Calculations on TiNbPt₂ (space group P4/mmm) with r2SCAN meta-GGA (remark: metallic, and in good metals electrons carry most of the heat) yield a K/G of 2.13, a longitudinal sound velocity of 5.15 km/s, a vt of 2.77 km/s, a mean sound speed of 3.09 km/s, a Debye temperature of 367 K and an amorphous limit of the lattice thermal conductivity of 0.95 W m⁻¹ K⁻¹.
With r²SCAN+U, we obtain for BaMgVF6 (space group P-31c) a K/G of 2.98, a longitudinal sound velocity of 4.98 km/s, a vt of 2.40 km/s, a mean sound speed of 2.70 km/s, a Debye temperature of 321 K and an amorphous limit of the lattice thermal conductivity of 0.87 W m⁻¹ K⁻¹.
With r2SCAN meta-GGA, we obtain for FePd₂Ag (space group P4/mmm) (remark: metallic, and in good metals electrons carry most of the heat) a K/G of 2.96, a longitudinal sound velocity of 4.58 km/s, a vt of 2.21 km/s, a mean sound speed of 2.48 km/s, a Debye temperature of 299 K and an amorphous limit of the lattice thermal conductivity of 0.82 W m⁻¹ K⁻¹.
With r2SCAN meta-GGA, we obtain for Hf2Fe2Ir2GaAl (space group P-4m2) a K/G of 1.79, a longitudinal sound velocity of 5.27 km/s, a vt of 2.98 km/s, a mean sound speed of 3.31 km/s, a Debye temperature of 404 K and an amorphous limit of the lattice thermal conductivity of 1.0 W m⁻¹ K⁻¹.
With r²SCAN+rVV10, we obtain for C₁₂H₁₇NO₄S (space group P2₁) a K/G of 2.29, a longitudinal sound velocity of 3.60 km/s, a vt of 1.89 km/s, a mean sound speed of 2.12 km/s, a Debye temperature of 303 K and an amorphous limit of the lattice thermal conductivity of 0.95 W m⁻¹ K⁻¹.
With r2SCAN meta-GGA, we obtain for Ca₈Mg₂Ir (space group C2/m) (remark: metallic, and in good metals electrons carry most of the heat) a K/G of 2.32, a longitudinal sound velocity of 3.89 km/s, a vt of 2.04 km/s, a mean sound speed of 2.28 km/s, a Debye temperature of 210 K and an amorphous limit of the lattice thermal conductivity of 0.42 W m⁻¹ K⁻¹.
Calculations on Rb2B12H12 (space group Fm-3) with r2SCAN meta-GGA yield a K/G of 1.98, a longitudinal sound velocity of 3.52 km/s, a vt of 1.93 km/s, a mean sound speed of 2.16 km/s, a Debye temperature of 278 K and an amorphous limit of the lattice thermal conductivity of 0.77 W m⁻¹ K⁻¹.
Calculations on SrNi₄Sn₂ (space group I4/mcm) with r2SCAN meta-GGA (remark: metallic, and in good metals electrons carry most of the heat) yield a K/G of 2.91, a longitudinal sound velocity of 4.55 km/s, a vt of 2.21 km/s, a mean sound speed of 2.48 km/s, a Debye temperature of 287 K and an amorphous limit of the lattice thermal conductivity of 0.76 W m⁻¹ K⁻¹.